Simulation summary

Crystal	Space group	Case	Theory	Remark	Result
wurtzite aluminum nitride	P6_3mc, no. 186	defect pair of Si substituting for Al and S substituting for N (SiAl–SN), charge 0, C1 but nearly Cs symmetry, atom: the defect's Si, with 3 N, 2 Al and 1 S as neighbours	r²SCAN	-	highest single-atom vibrational wavenumber with all other atoms frozen 518 cm⁻¹; Einstein wavenumber along the intermediate principal axis (all other atoms fixed) 504 cm⁻¹; Einstein-oscillator wavenumber ν̃_E for one atom vibrating along its axis of smallest force constant in an otherwise rigid lattice 429 cm⁻¹
monoclinic ZrO2	P21/c	Ca on Zr's site next to N on O's site, charge +3, at a 3-fold site of O, C1 symmetry, atom: the defect's N, with 2 O and 2 Zr as neighbours	r²SCAN	the structure may be metastable in r2SCAN	highest single-atom vibrational wavenumber with all other atoms frozen 1084 cm⁻¹; Einstein wavenumber along the intermediate principal axis (all other atoms fixed) 964 cm⁻¹; Einstein-oscillator wavenumber ν̃_E for one atom vibrating along its axis of smallest force constant in an otherwise rigid lattice 446 cm⁻¹
HfZrO4	Pc	N on O's site next to Si on Hf's site, polar orthorhombic phase, Hf and Zr in alternate (001) planes, charge +3, at a 3-fold site of O, C1 symmetry, atom: the defect's N, with 2 O and 1 Si as neighbours	r²SCAN	-	highest single-atom vibrational wavenumber with all other atoms frozen 806 cm⁻¹; Einstein wavenumber along the intermediate principal axis (all other atoms fixed) 599 cm⁻¹; Einstein-oscillator wavenumber ν̃_E for one atom vibrating along its axis of smallest force constant in an otherwise rigid lattice 563 cm⁻¹
CuAu-type GaInAs2	-	defect pair of Te substituting for As and Be substituting for Ga (TeAs–BeGa), In and Ga in alternate (001) planes (the real alloy is mostly random), charge 0, Cs symmetry, atom: the defect's Be, with 3 As and 1 Te as neighbours	r²SCAN	-	highest single-atom vibrational wavenumber with all other atoms frozen 451 cm⁻¹; Einstein wavenumber along the intermediate principal axis (all other atoms fixed) 445 cm⁻¹; Einstein-oscillator wavenumber ν̃_E for one atom vibrating along its axis of smallest force constant in an otherwise rigid lattice 349 cm⁻¹
wurtzite beryllium oxide	-	defect pair of H at an interstitial site and Li substituting for Be (H_{i}–Li_{Be}), charge 0, Cs symmetry, atom: the defect's Li, with 1 H, 4 O and 3 Be as neighbours	r²SCAN	-	highest single-atom vibrational wavenumber with all other atoms frozen 775 cm⁻¹; Einstein wavenumber along the intermediate principal axis (all other atoms fixed) 725 cm⁻¹; Einstein-oscillator wavenumber ν̃_E for one atom vibrating along its axis of smallest force constant in an otherwise rigid lattice 603 cm⁻¹
ferroelectric orthorhombic hafnia	-	Si substituting for Hf (SiHf), charge -2, C1 symmetry, atom: the defect's Si, with 3 O as neighbours	r²SCAN	-	highest single-atom vibrational wavenumber with all other atoms frozen 427 cm⁻¹; Einstein wavenumber along the intermediate principal axis (all other atoms fixed) 386 cm⁻¹; Einstein-oscillator wavenumber ν̃_E for one atom vibrating along its axis of smallest force constant in an otherwise rigid lattice 347 cm⁻¹
zinc-blende InP	F-43m	Si on In's site, charge +1, Td symmetry, atom: the defect's Si, with 4 P as neighbours	r²SCAN	further local modes may be missing	highest single-atom vibrational wavenumber with all other atoms frozen 341 cm⁻¹; Einstein wavenumber along the intermediate principal axis (all other atoms fixed) 340 cm⁻¹; Einstein-oscillator wavenumber ν̃_E for one atom vibrating along its axis of smallest force constant in an otherwise rigid lattice 340 cm⁻¹
B1 magnesium oxide	-	defect pair of N substituting for O and N substituting for O (NO–NO), charge +4, C2v symmetry, atom: one of the defect's two N, with 1 N and 4 Mg as neighbours	r²SCAN	-	highest single-atom vibrational wavenumber with all other atoms frozen 1490 cm⁻¹; Einstein wavenumber along the intermediate principal axis (all other atoms fixed) 507 cm⁻¹; Einstein-oscillator wavenumber ν̃_E for one atom vibrating along its axis of smallest force constant in an otherwise rigid lattice 227 cm⁻¹
c-boron nitride	-	B on the N site (BN), charge +4, C3v symmetry, atom: the defect's B, with 3 N and 3 B as neighbours	PBEsol at r²SCAN's lattice	-	highest single-atom vibrational wavenumber with all other atoms frozen 709 cm⁻¹
3C-silicon carbide	F-43m, no. 216	defect pair of H at an interstitial site and H at an interstitial site (H_{i}–H_{i}), 3C polytype, charge 0, Cs symmetry, atom: the defect's H nearest to C, with 1 C and 1 Si as neighbours	r²SCAN	-	highest single-atom vibrational wavenumber with all other atoms frozen 3172 cm⁻¹; Einstein wavenumber along the intermediate principal axis (all other atoms fixed) 471 cm⁻¹; Einstein-oscillator wavenumber ν̃_E for one atom vibrating along its axis of smallest force constant in an otherwise rigid lattice 436 cm⁻¹